Sc2Pt5Al (Pbam) by r2SCAN meta-GGA => formation energy per atom -1.20 eV per atom
orthorhombic DyNiGa2 (Cmcm, No. 63) by r2SCAN meta-GGA => g(EF) 0.36 per eV per atom
orthorhombic YCrS3 (Pnma, No. 62) by r2SCAN shifted to the HSE06 gap => index of refraction along a at a wavelength of 589 nm 3.78, n (E ∥ b, λ = 589 nm) 4.05, nc(589 nm) 3.49
orthorhombic TlTi2F7 (Cmmm, No. 65) by r2SCAN+U => splitting between the top valence band and the next same-spin band 0.00 eV